Simulation summary

At the HSE06//r²SCAN+rVV10 level, the removal of one surface atom as GeH2Cl(g) on Ge(111), with one H on each top Ge atom, after adsorbing 3.2 HCl per nm² (1.25 nm² cell) (remark: not checked against measurements; a rebuilt layer, which a real surface needn't reach; an upper bound) shows an energy of removal at the most favourable site found, using surface ligands where any are needed of 2.76 eV.

According to r²SCAN+rVV10, the removal of one surface atom as GaF3(g) on GaN(10-10):OH,H (one OH per top Ga, one H per top N) with 6.1 OH nm⁻² → F (0.99 nm² cell) (remark: not checked against measurements; an upper bound) has an energy of removal at the most favourable site found, using surface ligands where any are needed of 7.24 eV.

At the RPBE//r²SCAN+rVV10 level, the removal of one surface atom as CCl4(g) on diamond(100)-(2×1), with one H on each dimer atom, after replacing 7.9 H per nm² by Cl (1.01 nm² cell) (remark: not checked against measurements; an upper bound) shows an energy of removal at the most favourable site found, using surface ligands where any are needed of 7.10 eV.

According to RPBE//r²SCAN+rVV10, the removal of one surface atom as SiF2(g) on Si(100)-(2×1):Br (one Br on each dimer atom) with 1.7 Br per nm² replaced by F (1.18 nm² cell) (remark: not checked against measurements; an upper bound) has an energy of removal at the most favourable site found, using surface ligands where any are needed of 3.88 eV.

At the r²SCAN+rVV10 level, the removal of one surface atom as H2O(g) on HF-covered rutile SnO2(110) (1.6 HF/nm², initially bare) (1.29 nm² cell) (remark: not checked against measurements; an upper bound; sensitive to the slab's thickness) shows an energy of removal at the most favourable site found, using surface ligands where any are needed of 4.27 eV.

According to rev-vdW-DF2//r²SCAN+rVV10, the removal of one surface atom as NH3(g) on OH/H2O-terminated AlN(0001) (3:1, one ligand on every top Al) after HCl adsorption at 1.0 nm⁻² (1.00 nm² cell) (remark: not checked against measurements; a rebuilt layer, which a real surface needn't reach; an upper bound; the polar slab has an unscreened field; the starting surface has a lower form) has an energy of removal at the most favourable site found, using surface ligands where any are needed of 0.96 eV.

At the rev-vdW-DF2//r²SCAN+rVV10 level, the removal of one surface atom as Ge(g) on dimerized Si0.5Ge0.5(100) (2×1) with one H at each end of every dimer, after O adsorption at an areal density of 6.5 atoms per nm² (1.23 nm² cell) (remark: not checked against measurements; a rebuilt layer, which a real surface needn't reach; an upper bound; one random arrangement of the alloy) shows an energy of removal at the most favourable site found, using surface ligands where any are needed of 5.42 eV.

At the rev-vdW-DF2//r²SCAN+rVV10 level, the removal of one surface atom as SiF4(g) on β-Si3N4(0001) surface bearing 6.0 NH2 and 6.0 NH per nm², with 4.0 HF per nm² adsorbed (1.50 nm² cell) (remark: not checked against measurements; an upper bound) shows an energy of removal at the most favourable site found, using surface ligands where any are needed of 5.36 eV.

At the r²SCAN+rVV10 level, the removal of one surface atom as CH4(g) on 4H-SiC(000-1) slab whose top C atoms each carry one H, after adsorbing 2.0 H per nm² (0.98 nm² cell) (remark: not checked against measurements; a rebuilt layer, which a real surface needn't reach; an upper bound; on the hexagonally stacked one of this polytype's two terraces) shows an energy of removal at the most favourable site found, using surface ligands where any are needed of 2.72 eV.